1. orthorhombic silica in No. 33: DFT (PBEsol) (remark: doubtful: it includes the strain energy of another functional's geometry) E$_{form}$ -2.88 eV/atom [expt.: SiO2 (alpha quartz, P3121): formation enthalpy -910.7 kJ/mol (single crystal, 298.15 K)]
2. thortveitite-type Cd2As2O7 in C2/m: PBE+D3 E$_{form}$ -1.18 eV/atom
3. monoclinic PbGeSi$_6$C$_6$Sn$_2$ in No. 6: PET-OMAD-S (machine-learned potential) E$_{form}$ 0.37 eV/atom
4. Sc3Al2InN6 in Cm: DFT (PBEsol) E$_{form}$ -1.33 eV/atom